Computed values

compound, symmetry, theory, result
Zr4W3Re5, Pm, r2SCAN, shear modulus 81 GPa; Young's modulus 220 GPa
orthorhombic KCaVO4, No. 62, r2SCAN, magnetic moment 0.00 μB per atom
V19S36, P1, r2SCAN, formation energy -1.06 eV per atom
rhombohedral YGaF6, No. 148, HSE06, computed band gap 9.23 eV